According to r2SCAN ΔSCF, a Ga atom (neighbours O at 1.82, 1.85 and 1.88 Å; H at 1.57 Å; nearest metal Ga at 2.98 Å; 1.57 Å from the defect) at interstitial H (charge -1; as H on metal; nearest metals Ga at 1.6 Å, Ga at 2.3 Å, In at 2.5 Å, Ga at 3.0 Å and Ga at 3.2 Å) in amorphous InGaZnO4 quenched at 270 K/ps (remark: not checked against measurements; a learned potential made the glass; usually not the lowest form at this charge; without the cell's charged background, about 0.2 eV higher per unit of positive charge) has a core-level Ga 2p binding-energy shift (relative to its element's mean in the defect-free film) of -0.12 eV.
According to PBEsol ΔSCF on r2SCAN geometries, Ge_Ga in β-gallium(III) oxide (charge +1, on the Ga site with 4 O at 1.84 to 1.87 Å, atom: Ga with 4 O at 1.83 to 1.88 Å, 3.1 Å from the defect) (remark: such values missed their lab check, which had only other elements) has a core-level Ga 2p binding-energy shift (relative to the same site in the perfect crystal) of 0.49 eV and a core-level Ga 2p binding-energy shift (relative to the mean over Ga's sites in the perfect crystal) of 0.56 eV.